First-principles data

Within PBE0-D3(BJ)/SMD//B3LYP-D4 with no outer waters, the aqueous conversion of [Cu(C6H12NO4)(H2O)2]⁺ (distorted octahedral, doublet, ligand bound by 2 alcohol OH, 1 amine N and 1 carboxyl O, protonated at coordinated alcohol O ×2) to [Cu(C6H12NO4)(H2O)]⁺ (square pyramidal, doublet, ligand bound by 2 alcohol OH, 1 amine N and 1 carboxyl O, protonated at coordinated alcohol O ×2) (balanced by liquid water; ligand, in any protonation state: bicinate) (remark: not checked against measurements) is found to have a standard free energy change ΔG° at 25 °C of -1.5 kJ/mol. Within r2SCAN-D4/SMD//B3LYP-D4 with no outer waters, the aqueous conversion of [CuBr2(H2O)3] (square pyramidal, doublet) to [CuBr2(H2O)4] (octahedral, doublet) (balanced by liquid water) (remark: not checked against measurements) is found to have a standard free energy change ΔG° at 25 °C of 10.8 kJ/mol.